Calculated properties

| formula | symmetry | system | theory | remark | result |
|---|---|---|---|---|---|
| monoclinic titanium vanadium silicide Ti2V3Si4 | P21/c | - | HSE06 | - | density of states within about 0.4 eV of the Fermi level 0.360 states/eV per atom |
| ordered Sc0.5Al0.5N | - | (001) slab, film thickness ~8 Å, {100}-oriented with respect to the parent cubic axes, Ga in place of the outermost Sc | PBEsol | - | mean distance to the nearest neighbour 1.970 Å; height between the outermost atoms 5.952 Å; distance from a replaced site to the nearest atom of the rest of the film 1.996 Å |
| tetragonal intermetallic ScPd14Zn | P4/mmm | V_Pd⁰ (site 4 of 5), supercell size: 32 atoms, reference: pure elements | OFR2 | doubtful: it includes the strain energy of another functional's geometry | formation energy 1.35 eV |
| Sc2WBiO8 | Cmmm | - | r²SCAN | - | formation energy -2.63 eV per atom |
| intermetallic Ag3ZnIn8 | - | (111) slab, ~11 Å thick, outermost In replaced by Sn | HSE06 | - | work function 4.30 eV |
| tetragonal intermetallic RuRh3 | P4/mmm | - | r²SCAN | - | lattice constant a 2.682 Å; lattice constant c 7.621 Å; density 12.41 g/cm³; mean distance to the nearest neighbour 2.671 Å; shortest distance between two atoms 2.667 Å |
| hexagonal Ir | P63/mmc | (0001) surface plane, 6.6 Å thin film | MEAM (force field) | - | surface energy 2.82 J/m² |
| Ru2BiO6 | P-31m | neutral Bi interstitial, 27-atom cell | AM05 | - | density of states within about 0.4 eV of the Fermi level 0.669 states/eV per atom |
| Ta4W3Mo4 | C2/m | - | EAM (force field) | - | volume 16.5 Å³ per atom |
| tetragonal intermetallic AuAg2Sn | I-4m2 | In_Ag (site 1 of 2), 1 out of 16 | PET-OMat-S (machine-learned potential) | - | substitution energy 0.14 eV |
| tetragonal neptunium arsenide NpAs2 | P4/nmm | (100) surface plane, 9.8 Å thin film | HSE06 | doubtful: it includes the strain energy of another functional's geometry | surface energy 1.27 J/m² |
| orthorhombic barium palladium sulfide BaPdS2 | Cmcm | (110) surface plane, 5.7 Å thin film | HSEsol | - | ionization energy 4.22 eV |
| cubic rhodium copper silicide Rh2CuSi | Fm-3m | Ru_Rh, 1 out of 16 | SG4 | doubtful: it includes the strain energy of another functional's geometry | substitution energy 0.72 eV |
| rhombohedral silver chromium telluride AgCrTe2 | R-3m | (10-10) surface plane, 3.4 Å thin film | HSE06 | - | density of states within about 0.2 eV of the Fermi level 0.269 states/eV per atom; spin polarisation near the Fermi level 74.85 %; largest spin moment on one atom 3.739 μB |
| tetragonal intermetallic WFePd6 | P4/mmm | Ni_Fe, 1 out of 4 | r²SCAN | - | density of states within about 0.4 eV of the Fermi level 0.651 states/eV per atom; spin polarisation near the Fermi level -32.40 %; net spin moment of the cell 14.85 μB; largest spin moment on one atom 3.620 μB |
| rhombohedral MoSiC2 | R3m | (11-20) surface plane, 4.6 Å thin film | PBEsol | - | work function 4.72 eV |